First-principles data

When hexagonal wurtzite Al0.67Sc0.33N with a cation-site Zn fraction of 8.33% and an anion-site O fraction of 8.33% (fully relaxed, one Al28Sc16Zn4N44O4 SQS, uniform switching through the layered hexagonal (P6_3/mmc) structure) is calculated with HSE06 on r2SCAN+rVV10 geometries, the calculated VBM–CBM gap (at the transition state) is 2.87 eV.
When polar orthorhombic (Pca21) ZrO2 with V on 3.12% of the cation sites and N on 1.56% of the anion sites (stress-free, one quasi-random Zr31VO63N cell, uniform polarization reversal with the polar and spacer layers swapping roles) is calculated with HSE06 on r2SCAN+rVV10 geometries, the calculated VBM–CBM gap (at the transition state) is 3.98 eV.
We ran DD-PBE0 on r2SCAN+rVV10 geometries on the 8-formula-unit perovskite SrZrO3 cell containing 1 Mg and 1 W in place of Zr atoms (lowest-energy configuration in the search, zero-stress geometry, symmetry P-1) (remark: not checked against measurements) and found that its calculated VBM–CBM gap is 4.05 eV.
When polar orthorhombic ZrO2 (space group 29) with cation-site Y at 12.5% and compensating O vacancies on 3.12% of the O sublattice ((001) film, equibiaxial strain 0%, one SQS realization, cell contents Zr28Y4O62) is calculated with GGA-PBEsol (remark: not checked against measurements; a more distorted form of the stress-free polar phase is lower), the calculated VBM–CBM gap (counting any defect levels) is 3.45 eV.
When a coherent periodic TiO2/SnO2 multilayer in the anatase structure with (100)-oriented layers (2 and 2 cation planes in turn, stress-free, space group Pmna) is calculated with HSE06 on r2SCAN+rVV10 geometries (remark: not checked against measurements), the calculated VBM–CBM gap is 4.67 eV.
We ran HSE on Sr-doped, O-deficient Pca2_1 Hf0.5Zr0.5O2 with Sr on 3.12% of cation sites and O vacancies on 1.56% (charge-compensating) plus 3.12% (uncompensated) of the O sites (stress-free, Zr16Hf15SrO61 SQS supercell, one configuration) (remark: not checked against measurements) and found that its calculated VBM–CBM gap (counting any defect levels) is 1.91 eV.
When polar orthorhombic (Pca21) Hf0.5Zr0.5O2 with Sr on 3.12% of the cation sites and compensating vacancies on 1.56% of the O sites (clamped to the polar phase's (001) plane at 0% biaxial strain, in its own lowest orientation, one quasi-random Zr16Hf15SrO63 cell) is calculated with r2SCAN+rVV10 (remark: not checked against measurements), the calculated VBM–CBM gap (counting any defect levels) is 4.05 eV.
We ran HSE06 on r2SCAN+rVV10 geometries on polar orthorhombic Hf0.75Zr0.25O2 (space group 29) with cation-site Al at 6.25% and compensating O vacancies on 1.56% of the O sublattice (zero stress, one Hf23Zr7Al2O63 SQS supercell, coherent switching, oxygen moving across the cation planes, Pbcm pathway) and found that its calculated VBM–CBM gap (at the transition state) is 4.92 eV.
When a 6-layer stack of WS2 in AbA CaC AbA CaC AbA BcB stacking (sites lettered from the bottom, anions in capitals) is calculated with r2SCAN+rVV10 (remark: not checked against measurements), the calculated VBM–CBM gap is 1.23 eV.
When Mg-doped wurtzite ZnS with Mg on 25% of cation sites (stress-free, one Zn36Mg12S48 SQS, most favourable unconstrained ferroelectric reversal path identified in a cell of 48 f.u.) is calculated with HSE06 on r2SCAN+rVV10 geometries, the calculated VBM–CBM gap (at the transition state) is 3.58 eV.
When Gd,F-codoped polar orthorhombic Hf0.5Zr0.5O2 (Pca2₁) with Gd on 12.5% of cation sites and F on 6.25% of anion sites (stress-free, Hf14Zr14Gd4O60F4 SQS supercell, one configuration) is calculated with HSE (remark: not checked against measurements; 4f levels left out), the calculated VBM–CBM gap (counting any defect levels) is 5.71 eV.
We ran GGA-PBEsol on layered hexagonal GaN co-doped with 8.33 cat% Zn and 8.33 cat% Zr, held flat (wz (0001) in-plane lattice, ε∥ = +2%, 1 SQS, Ga40Zn4Zr4N48) (remark: the same calculation in HSE06 missed its lab check) and found that its calculated VBM–CBM gap (counting any defect levels) is 1.35 eV.
We ran r2SCAN+rVV10 on a bilayer of GaSe-type Ga2SeTe (Te-Ga-Ga-Se from the bottom) on SnSe2 in AbC AccA stacking (sites lettered from the bottom, anions in capitals, strained to a common lattice) (remark: not checked against measurements; rough, as the gap is nearly or fully closed) and found that its calculated VBM–CBM gap is 0.06 eV.
When layered hexagonal (held flat) Al0.67Sc0.33N with Ca on 8.33% of the cation sites and Si on 8.33% of the cation sites (stress-free, one quasi-random Al24Sc16Si4Ca4N48 cell) is calculated with HSE06 on r2SCAN+rVV10 geometries (remark: this method missed its lab check), the calculated VBM–CBM gap (counting any defect levels) is 2.62 eV.
When Zn+Sn co-substituted rocksalt GaN (cation-site fractions: 12.5% Zn, 12.5% Sn) (stress-free, Ga36Zn6Sn6N48 SQS supercell, one configuration) is calculated with LDA (remark: the same calculation in HSE06 missed its lab check), the calculated VBM–CBM gap (counting any defect levels) is 0.25 eV.
We ran HSE06 on r2SCAN+rVV10 geometries on layered hexagonal AlN co-doped with 8.33 cat% Zn and 8.33 cat% Ti, held flat (wz (0001) in-plane lattice, ε∥ = +1%, 1 SQS, Al40Zn4Ti4N48) (remark: this method missed its lab check) and found that its calculated VBM–CBM gap (counting any defect levels) is 2.33 eV.